DFT results

- trigonal SrY2S3 (P-3m1), initial symmetry P-3m1, configuration 2: r²SCAN near-Fermi-level density of states (DOS, window half-width ≈ 0.2 eV) 0.321 states/eV per atom, energy per atom referenced to form 1 in space group P-3m1 -4.820 meV atom⁻¹
- tetragonal SrSc4Ga5 (P4/mmm): GGA-PBEsol (remark: doubtful) near-Fermi-level density of states (DOS, window half-width ≈ 0.2 eV) 0.496 states/eV per atom
- hexagonal InAl2C (P63/mmc), P = 6 GPa: optB88-vdW near-Fermi-level density of states (DOS, window half-width ≈ 0.2 eV) 0.134 states/eV per atom
- monoclinic CoPdNi2Si4 (Pm), under biaxial strain of +1.5% in the (001) plane: GGA-PBEsol near-Fermi-level density of states (DOS, window half-width ≈ 0.2 eV) 0.268 states/eV per atom, E(ε) − E(0) 4.850 meV atom⁻¹, mean in-plane stress σ∥ (positive = tensile) 4.295 GPa
- rhombohedral AgCu2Sn4 (R-3m): GGA-PBEsol near-Fermi-level density of states (DOS, window half-width ≈ 0.2 eV) 0.397 states/eV per atom
- rhombohedral Hf2InN (R3m): LAK near-Fermi-level density of states (DOS, window half-width ≈ 0.2 eV) 0.341 states/eV per atom, Fermi velocity averaged over the Fermi surface 5.410 10⁵ m/s
- hexagonal Ti2AlN (P63/mmc): r²SCAN near-Fermi-level density of states (DOS, window half-width ≈ 0.2 eV) 0.452 states/eV per atom
- tetragonal La2Ir3CuGa4 (P-4m2), under biaxial strain of +1% in the (110) plane: optB88-vdW near-Fermi-level density of states (DOS, window half-width ≈ 0.2 eV) 0.714 states/eV per atom
- hexagonal nickel monogermanide (NiGe) (P63/mmc): TASK near-Fermi-level density of states (DOS, window half-width ≈ 0.2 eV) 0.438 states/eV per atom, Fermi velocity averaged over the Fermi surface 7.354 10⁵ m/s
- tetragonal FeSc2Si2 (P4/mbm), using the FeTi2Si2 cell parameters: r²SCAN near-Fermi-level density of states (DOS, window half-width ≈ 0.2 eV) 0.549 states/eV per atom, near-EF spin polarization 13.23 %, maximum spin magnetic moment on a single atom 1.570 Bohr magnetons
- Hf2NbSe3Te3 (P3m1), +2% biaxial strain in the (0001) plane, other dimensions held: MS-PBEl near-Fermi-level density of states (DOS, window half-width ≈ 0.2 eV) 0.443 states/eV per atom
- cubic Ti3Te (Pm-3n), +2% axial strain along [001] at fixed cross-section: GGA-PBEsol near-Fermi-level density of states (DOS, window half-width ≈ 0.2 eV) 1.502 states/eV per atom, E(ε) − E(0) 4.773 meV atom⁻¹, uniaxial normal stress (compression negative) 4.135 GPa
- tetragonal ordered In0.75Ga0.25Sb (P4/mmm): DFT-LDA (remark: doubtful) near-Fermi-level density of states (DOS, window half-width ≈ 0.2 eV) 0.621 states/eV per atom
- RuCoCuAl (P4mm), +4.5% shear strain between [001] and [110]: DFT-LDA near-Fermi-level density of states (DOS, window half-width ≈ 0.2 eV) 1.245 states/eV per atom, Fermi velocity averaged over the Fermi surface 2.482 10⁵ m/s, near-EF spin polarization -35.74 %, maximum spin magnetic moment on a single atom 1.003 Bohr magnetons
- tetragonal InSc2CSn (P4/mmm), using the AgSc2CSn cell parameters: LAK near-Fermi-level density of states (DOS, window half-width ≈ 0.2 eV) 0.356 states/eV per atom
- tetragonal PtCuAl6 (P4/mmm), P = 6 GPa: GGA-PBEsol near-Fermi-level density of states (DOS, window half-width ≈ 0.2 eV) 0.353 states/eV per atom